Cl1 F3 Ge1 (#36), at p = 3 GPa; MS0; calculated electronic band gap: 5.0 eV
FeCo3Ni4 intermetallic (#71); PBEsol+DMFT; calculated electronic band gap: 0.0 eV
lithium uranium oxide Li4UO5 (#87), under biaxial strain of +2.25% in the (001) plane; DD-r²SCANH; calculated electronic band gap: 5.0 eV
La3Al15Hf5O37 (Cc); HISS (remark: doubtful: the cells may differ in a second way, such as a distortion that only some of them made, so their differences needn't come from the stated change); calculated electronic band gap: 6.6 eV
C12H11Cl3CoN6 (#2), at p = 2 GPa; HSE06+D3(BJ); calculated electronic band gap: 3.7 eV
palladium nickel indium antimonide PdNi2InSb (#156), under biaxial strain of +2% in the (0001) plane; HSE06 hybrid DFT; calculated electronic band gap: 0.0 eV
mercury tin sulfide HgSnS2 (#38), at the lattice parameters of PbSnS2; r²SCAN+rVV10; calculated electronic band gap: 0.0 eV
BaSrTl4O4 (P2/m); HSE06 hybrid DFT; calculated electronic band gap: 2.0 eV